{"compound": "cristobalite-like germanium(IV) selenide", "space_group": "I-42d", "system": "interstitial silicon", "method": "G₀W₀@r2SCAN + r2SCAN+rVV10 relaxation energies", "remark": "a lower state may be missing; not converged with the cell's size; not checked against measurements", "E(2+/+) - E_VBM [eV]": 1.00, "E(+/0) - E_VBM [eV]": 1.20, "E(0/−) - E_VBM [eV]": 1.56}
{"compound": "periclase (magnesium monoxide)", "system": "hydrogen dopant on an oxygen site", "method": "DD-RSH-CAM", "remark": "the host's gap may be too wide; this method missed its lab check", "E(+/−) - E_VBM [eV]": 7.94, "E_CBM - E(+/−) [eV]": 0.59}
{"compound": "B-ditantalum pentoxide", "system": "interstitial chromium", "method": "hybrid DFT (HSE06)", "remark": "a lower state may be missing; less sure for a partly filled d or f shell; the host's gap is unsure; this method missed its lab check", "E(2+/0) - E_VBM [eV]": 4.33, "E_CBM - E(2+/0) [eV]": 0.43}
{"compound": "m-hafnium(IV) oxide", "system": "defect pair of interstitial hydrogen and a carbon dopant on an oxygen site, at the O site with 3 Hf neighbors (average distance 2.08 Å), spin moment 0 μB in the +3 charge state and 1 μB in the +2 charge state, with the +2 charge state in a metastable structure", "method": "DD-r2SCAN", "remark": "it has rearranged away from the named sites; one charge is never the lowest (negative U)", "E(3+/2+) - E_VBM [eV]": 5.07, "E_CBM - E(3+/2+) [eV]": 1.51}
{"compound": "intralayer interstitial Li in free-standing monolayer MoSe2 (2H phase)", "method": "hybrid DFT (HSE06)", "remark": "the defect holds the carrier little better than the perfect sheet does; the same atoms are lower as another defect; such values missed their lab check", "E(−/2−) - E_VBM [eV]": 2.32, "E_CBM - E(−/2−) [eV]": -0.34, "ε(-1/-2) vs. vacuum [eV]": -3.41}
{"compound": "1T-HfS2", "space_group": "P-3m1", "system": "interstitial P", "method": "hybrid DFT (HSE06)", "remark": "a lower state may be missing; the guest may have taken a host atom's site; this method missed its lab check", "E(3+/−) - E_VBM [eV]": 1.50, "E_CBM - E(3+/−) [eV]": 0.34}
{"compound": "chlorine atom replacing selenium in a free-standing 1T-ZrSe2 monolayer", "method": "r2SCAN+rVV10 with spin–orbit coupling", "remark": "a shallow level, mostly set by the cell's size; depends on the cell's size; such values missed their lab check", "E(+/0) - E_VBM [eV]": 0.53, "E_CBM - E(+/0) [eV]": 0.16, "ε(+1/0) vs. vacuum [eV]": -5.31}
{"compound": "monoclinic zirconium(IV) oxide", "system": "rhodium dopant on a zirconium site", "method": "DD-RSH-CAM", "remark": "less sure for a partly filled d or f shell; an unsure finite-size correction; the carriers may be the host's own; a charge may not be stable", "E(5+/3+) - E_VBM [eV]": 0.85, "E_CBM - E(5+/3+) [eV]": 5.44}